DFT results

1. hexagonal HfZrSbAs (space group P6_3mc, hexagonal): hybrid DFT (HSE06) N(E) within ~0.4 eV of EF 0.233 states/eV per atom
2. CuO (space group P42/mmc), Sb substituting for Cu, 1 in 16: DFT (r2SCAN) (remark: doubtful: the cells may be in different spin or electronic states, so their differences needn't come from the stated change) N(E) within ~0.4 eV of EF 0.587 states/eV per atom